[AM05] Bi2O2Se [I4/mmm], Se-site S (S(Se)), 1 in 5 (remark: doubtful: it includes the strain energy of another functional's geometry): energy of substitution = 0.19 eV
[DFT-LDA] Mg2PdAu4Zn [P4/mmm], Au-site Hg (Hg(Au)), 1 in 16 (remark: doubtful: it includes the strain energy of another functional's geometry): energy of substitution = 0.41 eV
[GGA-PBEsol] Al6C3N2 [R-3m], Mn substituting for Al (next to 1 C and 3 N), 1 in 24: energy of substitution = 2.63 eV
[HSE] Fe2AlB2 MAB phase, Fe-site Ni (Ni(Fe)), 1 in 10 (remark: doubtful): energy of substitution = -0.27 eV
[GGA-PBEsol] GdBi2O4Cl [P4/mmm], S substituting for O, 1 in 16: energy of substitution = 3.87 eV
[HSE] GeSi4C2 [Cm], Al substituting for Si (site 5 of 8), 1 in 24: energy of substitution = 0.79 eV
[vdW-DF-cx] PdPbF6 [R-3], F-site Br (Br(F)), 1 in 24 (remark: doubtful: it includes the strain energy of another functional's geometry): energy of substitution = 1.60 eV
[GGA-PBEsol] CoAgAl2 [P-3m1], Al-site In (In(Al)), 1 in 18: energy of substitution = 0.97 eV
[GGA-PBEsol] NbMoCN [P-6m2], Mo-site Ti (Ti(Mo)), 1 in 8: energy of substitution = -1.34 eV
[r2SCAN+SOC] GeSi3C3Sn [Pm], Sn-site As (As(Sn)), 1 in 4: energy of substitution = 0.83 eV
[GGA-PBEsol] SiO2 [P1], O-site S (S(O)) (site 8 of 8), 1 in 40: energy of substitution = 3.69 eV
[GGA-PBEsol] Pt3Si [C2/m], Sb substituting for Si, 1 in 8: energy of substitution = 2.00 eV
[r²SCAN] Y2LuScO6 [P-6m2], S substituting for O (next to 3 Lu), 1 in 18 (remark: doubtful): energy of substitution = 4.52 eV
[r²SCAN] Ca2PdAu3In2 [P3m1], Na substituting for Ca (14-fold site), 1 in 8: energy of substitution = 1.48 eV
[HSE] Mg14InBi [P-6m2], Mg-site Li (Li(Mg)) (next to 1 Bi, 1 In and 10 Mg), 1 in 42: energy of substitution = -0.38 eV
[HSE] ScBiS3 [P21/m], S-site P (P(S)) (next to 3 Bi), 1 in 24: energy of substitution = 2.09 eV
[MACE-MPA-0 (machine-learned potential)] Sn2Sb2Te5 [P-3m1], Sb-site Ge (Ge(Sb)), 1 in 8 (remark: doubtful: it includes the strain energy of another functional's geometry): energy of substitution = 0.12 eV
[r²SCAN] Pd7In [Fm-3m], In-site Ag (Ag(In)), 1 in 4: energy of substitution = 1.84 eV
[r2SCAN+SOC] Ti2V2GeSi [P4mm], Hf substituting for V, 1 in 8: energy of substitution = 0.87 eV
[BEEF-vdW] ZrNi6Si4 [P-6m2], Ga substituting for Si (6-fold site), 1 in 12: energy of substitution = 0.57 eV
[HSE] Ra2ScPtO6 [Fm-3m], Pt-site Ni (Ni(Pt)), 1 in 4 (remark: doubtful: it includes the strain energy of another functional's geometry): energy of substitution = 0.16 eV
[rev-vdW-DF2] 1T-SnSe2 [P-3m1], W substituting for Sn, 1 in 9: energy of substitution = 0.64 eV
[mBEEF] Lu2Si2O7 [C2/m], Ir substituting for Lu, 1 in 6 (remark: doubtful: it includes the strain energy of another functional's geometry): energy of substitution = 10.34 eV
[HSE06+D3(BJ)] ZrSnPt3Se10 [P3m1], Se-site Br (Br(Se)) (site 7 of 10), 1 in 30: energy of substitution = 0.71 eV